| crystal | space group | method | result | measured |
|---|---|---|---|---|
| Li₂InBTe₄ | I4̄ | r2SCAN | density ρ 4.73 g/cm^3; energy relative to the most stable decomposition products 104 meV per atom; cohesive energy 3.11 eV atom⁻¹ | - |
| Sc2GaO3(BO3) | P21/m | r2SCAN | density ρ 3.85 g/cm^3; energy relative to the most stable decomposition products 30 meV per atom; cohesive energy 6.51 eV atom⁻¹ | - |
| ScAl₃O₃N₂ | P6₃mc | r2SCAN | density ρ 3.59 g/cm^3; energy relative to the most stable decomposition products 34 meV per atom; cohesive energy 6.34 eV atom⁻¹ | - |
| YTh₃C₄ | Pm3̄m | r2SCAN | density ρ 9.39 g/cm^3; energy relative to the most stable decomposition products 57 meV per atom; cohesive energy 6.92 eV atom⁻¹; total DOS at the Fermi energy 0.52 per eV per atom | - |
| MgCl₂ (magnesium chloride) | R3̄m | PBE | density ρ 1.99 g/cm^3; energy relative to the most stable decomposition products -1907 meV per atom; cohesive energy 3.36 eV atom⁻¹ | MgCl2 (rhombohedral, R-3m): density 2.32 g/cm³ |
| RhBe | Pm3̄m | r2SCAN | density ρ 8.77 g/cm^3; energy relative to the most stable decomposition products -72 meV per atom; total DOS at the Fermi energy 0.62 per eV per atom | density 9.036 g/cm³ (X-ray density) |
| Li₂Cd₂In | R3̄m | r2SCAN | density ρ 6.06 g/cm^3; energy relative to the most stable decomposition products 62 meV per atom; total DOS at the Fermi energy 0.25 per eV per atom | - |
| NaPd₃Te₂ | P6/mmm | r2SCAN+rVV10 | density ρ 7.51 g/cm^3; energy relative to the most stable decomposition products 236 meV per atom; cohesive energy 3.55 eV atom⁻¹; total DOS at the Fermi energy 0.51 per eV per atom | - |
| LiGaF₄ | P2₁/c | r2SCAN | density ρ 4.04 g/cm^3; cohesive energy 4.33 eV atom⁻¹ | - |
| Na₄SnSb₃ | Pmm2 | PBE | density ρ 4.38 g/cm^3; energy relative to the most stable decomposition products 34 meV per atom; cohesive energy 2.25 eV atom⁻¹; total DOS at the Fermi energy 0.21 per eV per atom | - |
| LiScAs | Pnma | r2SCAN | density ρ 4.07 g/cm^3; energy relative to the most stable decomposition products 21 meV per atom; cohesive energy 3.91 eV atom⁻¹; total DOS at the Fermi energy 0.35 per eV per atom | - |
| Li2Zn2SiTe5 | C2 | r2SCAN | density ρ 4.61 g/cm^3; energy relative to the most stable decomposition products 21 meV per atom; cohesive energy 2.82 eV atom⁻¹ | - |